DFT results

An ordered monolayer of the sulfonic acid C18H38O3S (R-SO3H → RSO3* + ½ H2, R = octadecyl) on bare (111)-oriented copper surface (grafting density 4.55 molecules/nm², 1 per simulation cell) was studied in optB88-vdW on rev-vdW-DF2 geometries (remark: not checked against measurements; noisy by about 0.05 eV), where its bare-surface work function Φ_0 equals 5.07 eV.
Within rev-vdW-DF2//r2SCAN+rVV10, the reaction N-H* + N-AlCl2* → (N)2AlCl* + HCl (later ligand exchange; following N-H* + AlCl3 → N-AlCl2* + HCl; the grafted Al is bonded to one N and two NH2 of the surface) on AlN(101̄0) fully covered by NH₂ on the top Al sites and H on the top N sites, one per site (surface cell area 0.93 nm²) (remark: r2SCAN+rVV10 missed its lab check on barriers; may be largely strain; other bonds change too; the saddle may be that of another motion) is found to have an E_a of 1.78 eV, an E_a,rev (from adsorbed products) of 0.36 eV and an overall energy barrier including desorption (largest rise from any state to a later one) of 2.89 eV.